{"compound": "ordered RuGe0.75Si0.25", "space_group": "R3, #146", "system": "-2.25% (0001) biaxial strain", "method": "SevenNet-0+D3(BJ) (machine-learned potential)", "volume per atom [Å^3/atom]": 13.4}
{"compound": "ScIn2YN4", "space_group": "P3m1, #156", "system": "(11-20) plane strained biaxially by +3%, remaining dimensions unchanged", "method": "hybrid DFT (HSE06)", "calculated smallest valence-to-conduction band gap at the same k-point [eV]": 1.559}